First-principles data

crystal  symmetry  method  sizes of spin moments (with spin-orbit coupling, Pu) [μB]
monoclinic Pu(OH)2Br  P2_1/m  r2SCAN+U  4.33